[DFT-PBEsol] SiO2 (amorphous, surface OH: 4.1 nm⁻²), band of the bend of OH bonded to Si (mixed with the antisymmetric Si-O stretch of O bonded to two Si; the lower in wavenumber of 2 such; one mode per cell) at the reacting site before the step O-H* + O-SiMe2(NMe2)* → (O)2SiMe2* + HNMe2 (earlier: SiMe2(NMe2)2 binds at O-H and loses NMe2 as HNMe2), simulation cell of 1.5 nm² (remark: such values missed their lab check in r2SCAN+rVV10; one small patch, and a learned potential made the glass): harmonic wavenumber = 1120 cm-1